- near-interfacial As DB site (backed by one In and two Ga) with fluorine added to it in the Al₂O₃/In₀.₅Ga₀.₅As(110) heterostructure, d = 0.6 Å into In₀.₅Ga₀.₅As, measured from interface 1 (Al₂O₃ on the upper (110) face of In₀.₅Ga₀.₅As): TASK (remark: one site in one model; one charge is only metastable; a lower structure may be missing; the passivant doesn't stay bonded at the defect; the defect moves or rebonds away from this site; the same calculation in HSE06 missed its lab check) E_t − E_v (0/-1), In₀.₅Ga₀.₅As -0.10 eV, E_t − E_v (0/-2), In₀.₅Ga₀.₅As -0.29 eV, E_t − E_v (-1/-2), In₀.₅Ga₀.₅As -0.48 eV